Computed values

According to SCAN, hexagonal Sn (space group P6₃/mmc) (remark: doubtful) has an electronic density of states near the Fermi level (within about 0.2 eV) of 0.049 states/eV per atom. According to DFT (PBE), Hf4Ge3Sn (space group R3m) has an electronic density of states near the Fermi level (within about 0.2 eV) of 0.420 states/eV per atom. According to LAK, FeB-type HfSi (space group Pnma) (-2% uniaxial strain along [100]) has an electronic density of states near the Fermi level (within about 0.2 eV) of 0.197 states/eV per atom. According to r2SCAN+D3(BJ), cubic Be₄AgZn (space group F-43m) has an electronic density of states near the Fermi level (within about 0.2 eV) of 0.143 states/eV per atom. According to DFT (PBE), AuInB2C2 (space group P-3m1) (at 3 GPa) has an electronic density of states near the Fermi level (within about 0.2 eV) of 0.198 states/eV per atom. At the LAK level, trigonal MoCrC₂ (space group P-3m1) (on the lattice of MoVC2) shows an electronic density of states near the Fermi level (within about 0.2 eV) of 0.498 states/eV per atom and a mean Fermi speed of 2.688 10⁵ m/s. At the revPBE level, monoclinic Pt₂PdNiSi₄ (space group Pm) shows an electronic density of states near the Fermi level (within about 0.2 eV) of 0.312 states/eV per atom. According to DFT-LDA, Ru3Pt2 (space group P-3m1) has an electronic density of states near the Fermi level (within about 0.2 eV) of 1.401 states/eV per atom. At the PBE+D3(BJ) level, trigonal NaS₂ (space group P-3m1) shows an electronic density of states near the Fermi level (within about 0.2 eV) of 0.805 states/eV per atom, a mean Fermi speed of 3.566 10⁵ m/s and a relative total energy (I-42d phase taken as zero) of 812.8 meV per atom. According to DFT (PBE), Co3PtGeSi3 (space group R3) has an electronic density of states near the Fermi level (within about 0.2 eV) of 0.460 states/eV per atom. According to DFT (PBEsol), cubic LuReNiAl (space group F-43m) (+3.6% biaxial strain in the (001) plane, other dimensions held) has an electronic density of states near the Fermi level (within about 0.2 eV) of 0.863 states/eV per atom, an elastic strain energy of 37.06 meV per atom and an average of the two in-plane principal stresses (tension taken as positive) of 9.932 GPa. At the DFT (PBEsol) level, monoclinic GeSi₆C (space group Pm) (+2.4% uniaxial strain along [010]) shows an electronic density of states near the Fermi level (within about 0.2 eV) of 0.089 states/eV per atom, an elastic strain energy of 4.471 meV per atom and a uniaxial stress (+ tensile, − compressive) of 3.575 GPa. According to DFT-LDA, HfNb3N4 (space group Imm2) has an electronic density of states near the Fermi level (within about 0.2 eV) of 0.346 states/eV per atom. At the DFT (PBE) level, hexagonal InAlTe₃ (space group P6₃/mmc) (at 2 GPa) (remark: doubtful) shows an electronic density of states near the Fermi level (within about 0.2 eV) of 0.126 states/eV per atom. According to LAK, cubic Mg₄VN₄ (space group P-43m) has an electronic density of states near the Fermi level (within about 0.2 eV) of 0.315 states/eV per atom, a spin polarization P close to the Fermi level of 100 % and a highest spin moment of any atom of 1.132 Bohr magnetons. At the DFT (PBE) level, tetragonal LuOs₂Si₂ (space group I4/mmm) (on the lattice of LaOs2Si2) shows an electronic density of states near the Fermi level (within about 0.2 eV) of 0.647 states/eV per atom, a ħω_p (directional average) of 4.325 eV, a bare in-plane plasma frequency ωp,ab of 4.017 eV, an ωp ∥ c of 4.884 eV, a bulk resistivity × MFP, directional mean of 12.72 10⁻¹⁶ Ω m² and an ab-plane ρ × λ of 14.66 10⁻¹⁶ Ω m². According to DFT (r2SCAN), CoNi3Si4 (space group R3) has an electronic density of states near the Fermi level (within about 0.2 eV) of 0.235 states/eV per atom. At the DFT (PBE) level, tetragonal HfNi₂Si₂ (space group I4/mmm) (+2% biaxial strain in the (001) plane, other dimensions held) shows an electronic density of states near the Fermi level (within about 0.2 eV) of 0.513 states/eV per atom. According to DFT-LDA, NbP (space group Fm-3m) has an electronic density of states near the Fermi level (within about 0.2 eV) of 0.760 states/eV per atom and a mean Fermi speed of 6.585 10⁵ m/s. According to revTPSS, hexagonal Ce₂NiSi₃ (space group P-6m2) (remark: doubtful) has an electronic density of states near the Fermi level (within about 0.2 eV) of 0.965 states/eV per atom. At the MS2 level, hexagonal Hg (space group P6/mmm) shows an electronic density of states near the Fermi level (within about 0.2 eV) of 0.249 states/eV per atom and a mean Fermi speed of 11.54 10⁵ m/s. At the r2SCAN+rVV10 level, hexagonal LiAlPI (space group P6₃mc) (+2% biaxial strain in the (0001) plane) (remark: doubtful) shows an electronic density of states near the Fermi level (within about 0.2 eV) of 0.081 states/eV per atom. According to DFT (r2SCAN), Pb2ZrNbO6 (space group P4/mmm) (at 4 GPa) has an electronic density of states near the Fermi level (within about 0.2 eV) of 0.433 states/eV per atom. At the DFT (PBE) level, hexagonal close-packed Ag (-2% biaxial strain in the (0001) plane) shows an electronic density of states near the Fermi level (within about 0.2 eV) of 0.290 states/eV per atom, a mean Fermi speed of 13.32 10⁵ m/s and an average of the two in-plane principal stresses (tension taken as positive) of -3.472 GPa. According to DFT-LDA, tetragonal Cr₂Tl (space group I4/mmm) (+1.5% uniaxial strain along [001]) has an electronic density of states near the Fermi level (within about 0.2 eV) of 0.917 states/eV per atom and a mean Fermi speed of 3.061 10⁵ m/s. According to AM05, Mg3Cu2P2S (space group P4/mmm) has an electronic density of states near the Fermi level (within about 0.2 eV) of 0.412 states/eV per atom. At the DFT (PBE) level, β-WP₂ (-0.5% biaxial strain in the (100) plane) shows an electronic density of states near the Fermi level (within about 0.2 eV) of 0.189 states/eV per atom, an elastic strain energy of 0.972 meV per atom and an average of the two in-plane principal stresses (tension taken as positive) of -2.121 GPa. According to optB88-vdW, AgPbAs (space group P42/mmc) has an electronic density of states near the Fermi level (within about 0.2 eV) of 0.242 states/eV per atom. According to SCAN, hexagonal TaMoS₂Te₂ (space group P-6m2) (+1.6% uniaxial strain along [0001], other dimensions held) has an electronic density of states near the Fermi level (within about 0.2 eV) of 0.679 states/eV per atom. According to DFT (PBE), B27 TiSi (+2% uniaxial strain along [001], other dimensions held) has an electronic density of states near the Fermi level (within about 0.2 eV) of 0.332 states/eV per atom. At the DFT (r2SCAN) level, trigonal NbMoN₂ (space group P-3m1) shows an electronic density of states near the Fermi level (within about 0.2 eV) of 0.389 states/eV per atom and a mean Fermi speed of 6.052 10⁵ m/s. At the DFT (PBEsol) level, hexagonal MnS (space group P6₃/mmc) (-3.6% uniaxial strain along [0001]) (remark: doubtful) shows an electronic density of states near the Fermi level (within about 0.2 eV) of 0.152 states/eV per atom.